Calculated properties

compound & space group & method & remark & result \\
\hline
La$_{6}$CoPb$_{2}$ & Fm$\bar{3}$m, #225 & r2SCAN & the crystal is unstable & energy given off on taking up solid Mg 0.42 eV per Mg atom \\
Y$_{3}$CrC$_{3}$ & Cmcm, #63 & r2SCAN & - & energy given off on taking up solid Mg 0.02 eV per Mg atom; mass that the first step takes up as Mg 18.2 % \\
Ca$_{2}$YO$_{3}$ & Immm, #71 & r2SCAN & the crystal is unstable & energy given off on taking up solid Mg 1.94 eV per Mg atom \\
V$_{4}$C & I4$_{1}$/amd, #141 & r2SCAN & - & energy given off on taking up solid Mg 0.00 eV per Mg atom; mass that the first step takes up as Mg 0.0 % \\
Sc$_{6}$SiSe$_{5}$ & C2/m, #12 & r2SCAN & - & energy given off on taking up solid Mg 0.00 eV per Mg atom; mass that the first step takes up as Mg 0.0 % \\
Mg$_{2}$ScO$_{3}$ & Immm, #71 & r2SCAN & the crystal is unstable & energy given off on taking up solid Mg 0.04 eV per Mg atom \\
BeGeAs2 & I-42d & r2SCAN & - & energy given off on taking up solid Mg 1.06 eV per Mg atom; mass that the first step takes up as Mg 21.0 % \\
MAB phase manganese aluminium boride & Cmmm, #65 & r²SCAN+rVV10 & - & energy given off on taking up solid Mg 0.00 eV per Mg atom; mass that the first step takes up as Mg 0.0 % \\
Zr$_{3}$TiN & C2/m, #12 & r2SCAN & the crystal is unstable & energy given off on taking up solid Mg 0.30 eV per Mg atom \\
perovskite strontium cobaltate & - & r2SCAN & the crystal is unstable & energy given off on taking up solid Mg 7.17 eV per Mg atom \\
Er$_{2}$OsAl$_{3}$ & P6$_{3}$/mmc, #194 & r2SCAN & - & energy given off on taking up solid Mg 0.00 eV per Mg atom; mass that the first step takes up as Mg 0.0 % \\
La2Ga6Al & Amm2 & r2SCAN & the crystal is unstable & energy given off on taking up solid Mg 5.05 eV per Mg atom \\